Computed values

TS2 for the aqueous H2O2 oxidation of the Al-Sb bond in the Al(OH)2(H2O)-SbH2 cluster model of AlSb, 3 further explicit waters, etchant at 1 mol/L, multistep oxidation; at this point: H transfer
functional: ωB97M-V/SMD//B3LYP-D4
Al-Sb Wiberg bond order (bond to the leaving group): 0.88
intrinsic atomic orbital charge on the central Al: 1.22 e
intrinsic atomic orbital charge on the leaving Sb: -0.08 e